Calculated properties

PBEsol run on beta-Ga2O3 in C2/m, P on Ga's site, tetrahedral Ga site, charge +2 finished: nearest-neighbor P–O distance = 1.56 Å, k_stretch(P–O) for the nearest O = 27.3 eV/Å², P–O distance to the 2nd nearest O atom = 1.56 Å, bond-stretching force constant between phosphorus and its 2nd closest oxygen atom = 25.6 eV/Å², d(P–O) for the 3rd–4th nearest O atoms = 1.57 Å, spring constant for stretching between phosphorus and the 3rd to 4th closest oxygen atoms = 23.7 eV/Å²
HSE06 run on α-Al2O3 in R-3c, P on Al's site, charge +2 finished: separation between the phosphorus atom and each of its 3 nearest oxygen atoms = 1.68 Å, P–O stretching force constant for the 3 nearest O neighbors = 8.7 eV/Å², d(P–O) for the 4th–6th nearest O atoms = 1.79 Å, P–O stretching force constant for the 4th to 6th nearest O atoms = 1.3 eV/Å²
HSE06 run on rock-salt MgO, P_Mg defect, defect charge of +3 finished: separation between the phosphorus atom and each of its 6 nearest oxygen atoms = 1.75 Å, P–O stretching force constant for the 6 nearest O neighbors = 3.1 eV/Å²
HSE06 run on rhombohedral ZnInGaO4 in R3m, No. 160, P_Zn defect, ordered model, q = +3 (remark: its small supercell probably lowers the symmetry) finished: separation between the phosphorus atom and each of its 3 nearest oxygen atoms = 1.55 Å, P–O stretching force constant for the 3 nearest O neighbors = 28.4 eV/Å², interatomic distance r(P–O) to the 4th closest O atom = 1.58 Å, bond-stretching force constant k between P and its 4th closest O atom = 21.6 eV/Å², interatomic distance r(P–O) to the 5th closest O atom = 2.77 Å, bond-stretching force constant k between P and its 5th closest O atom = -1.8 eV/Å²
HSE06 run on rutile SnO2 in P42/mnm, P on Sn's site, charge +1 finished: separation between the phosphorus atom and each of its 4 nearest oxygen atoms = 1.76 Å, P–O stretching force constant for the 4 nearest O neighbors = 1.4 eV/Å², d(P–O) for the 5th–6th nearest O atoms = 1.80 Å, P–O stretching force constant for the 5th to 6th nearest O atoms = -1.5 eV/Å²